Calculated properties

* amorphous Al2O3 with 9.9 oxygen atoms per nm² of its clean surface exchanged for fluorine at 2 F per O, reaction O(surface) + F2(g) → 2 F(surface) + 1/2 O2(g), 1.11 nm² slab cell: rev-vdW-DF2//r²SCAN+rVV10 (remark: not checked against measurements; a rebuilt layer, which a real surface needn't reach; one patch of a glass that a learned potential made; the slab may be too thin) integral reaction energy at this coverage, averaged from zero coverage -4.66 eV
* initially clean Cu(110) after adsorption of 2.8 F atoms per nm², reaction HF(g) → F(surface) + 1/2 H2(g), 0.72 nm² slab cell: rev-vdW-DF2//r²SCAN+rVV10 (remark: r2SCAN+rVV10 missed its lab check) integral reaction energy at this coverage, averaged from zero coverage -0.43 eV
* fluorine-modified α-quartz SiO2(0001), obtained from the bare siloxane-terminated surface by replacing 3.5 O/nm² with 2 F apiece, reaction O(surface) + F2(g) → 2 F(surface) + 1/2 O2(g), 1.44 nm² slab cell: rev-vdW-DF2//r²SCAN+rVV10 (remark: not checked against measurements; a rebuilt layer, which a real surface needn't reach) integral reaction energy at this coverage, averaged from zero coverage -4.56 eV
* TiN(111), with a full layer of O in the places of the next N, after adsorbing 12.9 Cl per nm², reaction 1/2 Cl2(g) → Cl(surface), 0.93 nm² cell: rev-vdW-DF2//r²SCAN+rVV10 (remark: not checked against measurements; a rebuilt layer, which a real surface needn't reach) integral reaction energy at this coverage, averaged from zero coverage -1.18 eV, mean energy of reaction for raising the coverage from 9.7 per nm² to this value -0.75 eV
* silicon (111) surface, fully hydrogen-terminated with one H per top Si atom, after adsorbing 3.5 HCl per nm², reaction HCl(g) → HCl(surface, split or whole), 1.15 nm² slab cell: RPBE//r²SCAN+rVV10 (remark: r2SCAN+rVV10 missed its lab check on metals; a rebuilt layer, which a real surface needn't reach) integral reaction energy at this coverage, averaged from zero coverage -0.31 eV, mean energy of reaction for raising the coverage from 2.6 per nm² to this value -0.61 eV
* initially bare Ge(100), with buckled dimers (p(2×2)), after adsorbing 3.1 H per nm², reaction 1/2 H2(g) → H(surface), 1.28 nm² cell: r²SCAN+rVV10 (remark: this method missed its lab check on metals) integral reaction energy at this coverage, averaged from zero coverage -0.62 eV, mean energy of reaction for raising the coverage from 1.6 per nm² to this value -0.62 eV
* hydroxylated β-Ga2O3(010) (starting terminal/bridging OH = 5.8/5.8 nm⁻²) with Br substituting for OH at a coverage of 2.9 Br nm⁻², reaction OH(surface) + 1/2 Br2(g) → Br(surface) + 1/2 O2(g) + 1/2 H2(g), 1.37 nm² slab cell: RPBE//r²SCAN+rVV10 (remark: not checked against measurements) integral reaction energy at this coverage, averaged from zero coverage 1.31 eV
* hydroxylated m-HfO2 (001) surface, bridging OH density 7.6 nm⁻², following replacement of 7.6 OH nm⁻² by Cl, reaction OH(surface) + 1/2 Cl2(g) → Cl(surface) + 1/2 O2(g) + 1/2 H2(g), 1.05 nm² slab cell: rev-vdW-DF2//r²SCAN+rVV10 (remark: not checked against measurements) integral reaction energy at this coverage, averaged from zero coverage 1.71 eV
* restructured pre-fluorinated m-ZrO2(-111) carrying F, after O-to-F exchange of 3.0 O nm⁻² at 2 F per O removed, reaction O(surface) + 2 HF(g) → 2 F(surface) + H2O(g), 1.33 nm² slab cell: r²SCAN+rVV10 (remark: not checked against measurements; a rebuilt layer, which a real surface needn't reach) integral reaction energy at this coverage, averaged from zero coverage -1.37 eV, mean energy of reaction for raising the coverage from 2.3 per nm² to this value -1.13 eV
* initially clean Al(111) after adsorption of 10.9 S atoms per nm², reaction H2S(g) → S(surface) + H2(g), 0.83 nm² slab cell: rev-vdW-DF2//r²SCAN+rVV10 (remark: r2SCAN+rVV10 missed its lab check; a rebuilt layer, which a real surface needn't reach) integral reaction energy at this coverage, averaged from zero coverage -1.78 eV
* 4H-SiC(0001), with one H on each top Si atom, after adsorbing 6.1 HCl per nm², reaction HCl(g) → HCl(surface, split or whole), 0.98 nm² slab cell: rev-vdW-DF2//r²SCAN+rVV10 (remark: r2SCAN+rVV10 missed its lab check on metals; a rebuilt layer, which a real surface needn't reach; on the hexagonally stacked one of this polytype's two terraces) integral reaction energy at this coverage, averaged from zero coverage -0.40 eV, mean energy of reaction for raising the coverage from 4.1 per nm² to this value -0.15 eV
* initially bare wurtzite-structure ZnO(10-10) in which each of 4.5 O per nm² has been replaced by 2 F, reaction O(surface) + F2(g) → 2 F(surface) + 1/2 O2(g), 1.34 nm² slab cell: RPBE//r²SCAN+rVV10 (remark: not checked against measurements) integral reaction energy at this coverage, averaged from zero coverage -4.26 eV
* rearranged form of fluorinated rutile TiO2(110), with terminal F and bridging F, after replacing 3.5 O per nm² by 2 F each, reaction O(surface) + 2 HF(g) → 2 F(surface) + H2O(g), 1.15 nm² slab cell: HSE06//r²SCAN+rVV10 (remark: not checked against measurements; a rebuilt layer, which a real surface needn't reach; sensitive to the slab's thickness) integral reaction energy at this coverage, averaged from zero coverage -0.81 eV, mean energy of reaction for raising the coverage from 2.6 per nm² to this value -0.56 eV
* initially bare C-type (bixbyite) In2O3(111) after 2-for-1 substitution of F for O at 10.1 O sites per square nanometer, reaction O(surface) + F2(g) → 2 F(surface) + 1/2 O2(g), 1.78 nm² slab cell: rev-vdW-DF2//r²SCAN+rVV10 (remark: not checked against measurements; a rebuilt layer, which a real surface needn't reach) integral reaction energy at this coverage, averaged from zero coverage -4.17 eV
* initially bare β-Si3N4(10-10), after replacing 0.8 N per nm² by 3 F each, reaction N(surface) + 3/2 F2(g) → 3 F(surface) + 1/2 N2(g), 1.32 nm² cell: r²SCAN+rVV10 (remark: not checked against measurements; a rebuilt layer, which a real surface needn't reach) integral reaction energy at this coverage, averaged from zero coverage -16.28 eV
* initially bare NiAl(110), after adsorbing 17.3 N per nm², reaction NH3(g) → N(surface) + 3/2 H2(g), 0.92 nm² cell: rev-vdW-DF2//r²SCAN+rVV10 (remark: r2SCAN+rVV10 missed its lab check; a rebuilt layer, which a real surface needn't reach) integral reaction energy at this coverage, averaged from zero coverage 0.37 eV
* initially clean Ni(100) after adsorption of 8.3 H atoms per nm², reaction H(g) → H(surface), 0.96 nm² slab cell: r²SCAN+rVV10 (remark: this method missed its lab check) integral reaction energy at this coverage, averaged from zero coverage -2.95 eV
* MgO(111) (hydroxylated, initial bridging OH: 13.1 nm⁻², OH replaced by Cl: 9.8 nm⁻²), reaction OH(surface) + 1/2 Cl2(g) → Cl(surface) + 1/2 O2(g) + 1/2 H2(g), 0.92 nm² slab cell: HSE06//r²SCAN+rVV10 (remark: not checked against measurements; a rebuilt layer, which a real surface needn't reach; this coverage is unstable against its neighbours, or a lower structure was missed) integral reaction energy at this coverage, averaged from zero coverage 1.96 eV
* initially bare GaN(10-10), after adsorbing 2.0 HCl per nm², reaction HCl(g) → HCl(surface, split or whole), 0.99 nm² cell: RPA@PBEsol//r²SCAN+rVV10 (remark: not checked against measurements) integral reaction energy at this coverage, averaged from zero coverage -3.15 eV
* initially clean Mo(110) after adsorption of 7.2 H atoms per nm², reaction H(g) → H(surface), 0.84 nm² slab cell: RPBE//r²SCAN+rVV10 (remark: r2SCAN+rVV10 missed its lab check) integral reaction energy at this coverage, averaged from zero coverage -2.89 eV
* RuAl (110) surface, bare before adsorption, with 4.0 × 10¹⁴ I atoms/cm² adsorbed, reaction 1/2 I2(g) → I(surface), 1.00 nm² slab cell: r²SCAN+rVV10 (remark: this method missed its lab check; r2SCAN+rVV10's magnetism here may be an artefact) integral reaction energy at this coverage, averaged from zero coverage -2.37 eV, mean energy of reaction for raising the coverage from 1.0 per nm² to this value -2.39 eV
* initially clean α-MoO3(010) surface after adsorption of 5.4 HF molecules per nm², reaction HF(g) → HF(surface, split or whole), 1.29 nm² slab cell: HSE06//r²SCAN+rVV10 (remark: not checked against measurements; a rebuilt layer, which a real surface needn't reach; the slab may be too thin) integral reaction energy at this coverage, averaged from zero coverage -0.34 eV, mean energy of reaction for raising the coverage from 3.1 per nm² to this value -0.42 eV
* rearranged OH-terminated amorphous Ta2O5 after adsorption of 6.3 HF/nm², reaction HF(g) → HF(surface, split or whole), 1.27 nm² slab cell: HSE06//r²SCAN+rVV10 (remark: not checked against measurements; a rebuilt layer, which a real surface needn't reach; one patch of a glass that a learned potential made) integral reaction energy at this coverage, averaged from zero coverage -1.04 eV, mean energy of reaction for raising the coverage from 4.7 per nm² to this value -1.00 eV
* Si0.5Ge0.5(100)-(2×1) with one Cl per dimer atom, after substituting F for 4.9 Cl per nm², reaction Cl(surface) + 1/2 F2(g) → F(surface) + 1/2 Cl2(g), 1.23 nm² slab cell: rev-vdW-DF2//r²SCAN+rVV10 (remark: r2SCAN+rVV10 missed its lab check on metals; a rebuilt layer, which a real surface needn't reach; one random arrangement of the alloy) integral reaction energy at this coverage, averaged from zero coverage -1.98 eV